Computed values

r2SCAN run on orthorhombic Ga(NH3)H3 [Pmn2_1, no. 31] finished: net moment = 0.00 μB per atom
r²SCAN+U run on triclinic LiMn2(PO4)2 [P1, no. 1] finished: net moment = 0.69 μB per atom
r2SCAN run on Na2TlInS4 [I-4] finished: volume = 27.2 Å³ per atom
HSE06 run on rhombohedral silver indium tin phosphide (AgIn3SnP4) [R3m, no. 160] finished: calculated least direct gap = 0.86 eV
PBE run on trigonal silver barium selenide (Ag2BaSe2) [P-3m1, no. 164] finished: energy of formation = -0.89 eV per atom
r²SCAN+rVV10 run on orthorhombic Al(OH)2F·2H2O [Imm2, no. 44] finished: calculated least direct gap = 6.37 eV
HSEsol run on Mg3ZnTe4 [P-43m] finished: volume = 31.8 Å³ per atom
r²SCAN+U (U by linear response) run on orthorhombic silver nickel fluoride (AgNiF3) [Cmcm, no. 63], element: Ni finished: band gap by r2SCAN with its own U alone = 2.34 eV
r²SCAN+rVV10 run on cubic Mn(CN)2 [P-43m, no. 215] finished: largest atomic moment = 3.86 μB, magnetisation = 0.00 T, lead of parallel spins over the best other order = -97 meV per magnetic atom
r²SCAN+rVV10 run on 3R-Ta2CS2 finished: density = 9.19 g/cm³, energy above competing phases = 45 meV/atom, cohesive energy = 7.15 eV/atom, states at Fermi level = 0.13 per eV per atom
r2SCAN run on Sc3Ni3SiAs2 [P-62m] finished: energy of formation = -1.03 eV per atom
r2SCAN run on Ca2Ir3Si [R-3m] finished: volume = 17.2 Å³ per atom
r²SCAN+U run on monoclinic cobalt titanium chloride (CoTiCl5) [C2/m, no. 12] finished: calculated band gap = 2.02 eV
r²SCANh run on HgSO4 [Cmcm] finished: calculated least direct gap = 3.14 eV, density = 5.98 g/cm³, energy above competing phases = 19 meV/atom [expt.: HgSO4 (orthorhombic, Pmn21): density = 6.47 g/cm³ (298 K)]
r²SCAN+rVV10 run on orthorhombic Ag2SeO4 [Fddd, no. 70] finished: net moment = 0.00 μB per atom
r²SCAN+U run on NaMoO3 [P-1] finished: largest atomic moment = 0.50 μB, magnetisation = 0.18 T, lead of parallel spins over the best other order = 1 meV per magnetic atom